Simulation summary

PBEsol predicts that a (100)-oriented surface of trirutile LiNbWO₆ (9.4 Å film) has an ionization potential of 7.7 eV.
AM05 predicts that Bi substituting for Ca in Ca2B2SiO7 (P-421m) (1 in 8) has a net spin moment of the cell of 0.999 μB and a largest spin moment on one atom of 0.397 μB.
r²SCAN predicts that a (100)-oriented surface of tetragonal Ag₃Cu (P4/nmm) (5.7 Å film) has a surface energy of 1.2 J/m2.
SCAN+rVV10 gives Si substituting for N (site 2 of 5) in Sc7InN8 (Pmmm) (1 in 16) (remark: doubtful) a net spin moment of the cell of 0.375 μB and a largest spin moment on one atom of 0.076 μB.
HISS gives a (112̄0)-oriented surface of trigonal MgPbSnSe₃ (P3m1) (6.2 Å film) a theoretical band gap of 1.0 eV.
r2SCAN+rVV10 predicts that the (010) surface of Rb2NaMnO4 (P21/m) (8.9 Å film) has an ionization potential of 3.9 eV.
MS1 predicts that the (010) surface of GaAlAsSb (Cm) (10.6 Å film) has a work function of 4.4 eV.
WC gives a (010)-oriented surface of orthorhombic Sc₃P₂ (Pnma) (3.7 Å film) a theoretical band gap of 0.0 eV.
PBEsol gives cubic FeAu₂Zn (Fm3̄m) a lattice constant a of 6.206 Å, a density of 14.32 g/cm³, a mean distance to the nearest neighbour of 2.687 Å and a mean distance from Fe to its 8 nearest neighbours of 2.687 Å.
PBEsol predicts that orthorhombic Hf₃ZrP₃O (Imma) has a density of states within about 0.4 eV of the Fermi level of 0.493 states/eV per atom.
TM gives a sheet of TlGeF2Br (P21/m) (3 layers) an ionization potential of 5.9 eV.
SevenNet-l3i5 (machine-learned potential) predicts that a cadmium atom occupying a magnesium lattice site in tetragonal Mg₄CuGa (I422) (1 in 16) has a substitution energy of 0.0 eV.
mBEEF gives a neutral gold antisite on the zinc site (5-fold site) in tetragonal Ba₂Au₄Zn₃Ga (P4̄m2) (30-atom cell, from the pure elements) (remark: doubtful: it includes the strain energy of another functional's geometry) a formation energy of -0.1 eV.
MACE-MPA-0 (machine-learned potential) gives tetragonal ordered Zr₀.₈Ti₀.₂N (I4/m) a bulk modulus of 253 GPa.
HSE06 predicts that a (100)-oriented surface of orthorhombic Ca₈Mg₂In (Imm2) (8.2 Å film) has a work function of 3.0 eV.
r²SCAN gives tetragonal Ru₂RhPt (P4mm) a lattice constant a of 2.698 Å and a lattice constant c of 7.717 Å.
PBEsol predicts that a (001)-oriented surface of monoclinic BaTiS₄ (C2/c) (5.6 Å film) has an ionization potential of 5.1 eV.
PBEsol predicts that the (100) surface of Sc2RuZn4 (P4/nmm) (10.0 Å film) has a surface energy of 1.7 J/m2.
optB88-vdW predicts that Ge substituting for Sb in Hf2CSb (R-3m) (1 in 7) has a density of states within about 0.4 eV of the Fermi level of 0.525 states/eV per atom.
PBEsol gives a (110)-oriented surface of CaIrO3-type MgGeO₃ (5.4 Å film) an electron affinity of 3.8 eV.
PET-OMat-S (machine-learned potential) gives tetragonal Hg₃STe₂ (I4̄m2) an elastic constant C44 of 18.08 GPa, a Poisson's ratio (Hill average) of 0.346, a longitudinal speed of sound in a polycrystal of 2.686 km/s, a transverse speed of sound in a polycrystal of 1.304 km/s and an elastic Debye temperature of 135.5 K.
HSE06 gives a neutral native oxygen interstitial in triclinic KMgH₉C₂O₁₀ (P1̄) (46-atom cell) (remark: doubtful) a theoretical widest gap near the Fermi level of 3.828 eV.
r²SCAN gives monoclinic BaSrCaPbSe₄ (P2/m) a shear modulus (Hill average) of 27.55 GPa, a Young's modulus (Hill average) of 68.93 GPa, an energy of mixing from Sr2CaPbSe4 and Ba2CaPbSe4 in the P2/m structure of 15.52 meV/atom, a Poisson's ratio (Hill average) of 0.251, a longitudinal speed of sound in a polycrystal of 3.961 km/s and a transverse speed of sound in a polycrystal of 2.284 km/s.
r²SCAN predicts that a zirconium atom occupying a titanium lattice site in orthorhombic Ti₂O₃ (Immm) (7.14% Zr) has a lattice constant a of 2.989 Å, a lattice constant b of 3.946 Å, a lattice constant c of 9.101 Å, a mean distance from the doped site to its 6 nearest neighbours of 2.100 Å and a change in volume per atom of 2.216 %.
BEEF-vdW predicts that the (100) surface of Ba2Ag3Se2S2 (I4/mmm) (7.1 Å film) (remark: doubtful) has a density of states within about 0.2 eV of the Fermi level of 0.275 states/eV per atom.
PET-MAD-S 1.6 (machine-learned potential) gives AuCu2Zn (F222) an elastic constant C44 of 60.88 GPa, a Poisson's ratio (Hill average) of 0.343, a longitudinal speed of sound in a polycrystal of 3.943 km/s, a transverse speed of sound in a polycrystal of 1.930 km/s and an elastic Debye temperature of 270.8 K.
PBEsol predicts that the (100) surface of Pt7Ag5 (P2/m) (11.9 Å film) has a surface energy of 1.9 J/m2.
r2SCAN+rVV10 predicts that monoclinic MnPd₁₀ (C2/m) (remark: doubtful: it includes the strain energy of another functional's geometry) has a formation energy of -0.2 eV/atom.
rVV10 predicts that a two-dimensional structure of rhombohedral Pt₃PdSe₈ (R3̄m) (2 layers) has an electron affinity of 5.2 eV.
SevenNet-l3i5 (machine-learned potential) predicts that a (110)-oriented surface of Heusler TaNi₂Ga (4.2 Å film) has a surface energy of 1.3 J/m2.
PBEsol gives a (110) slab of LaYAgCu (about 8 Å thick, with Cd for the outermost Ag) (remark: doubtful) a density of states within about 0.2 eV of the Fermi level of 1.026 states/eV per atom.
HSE06 gives a (001)-oriented surface of orthorhombic CaCu₂In (Pmma) (14.3 Å film) (remark: doubtful: it includes the strain energy of another functional's geometry) a surface energy of 0.7 J/m2.